r2SCAN run on monoclinic AgPd7O12 (P2/m) finished: enthalpy of formation = -0.51 eV atom⁻¹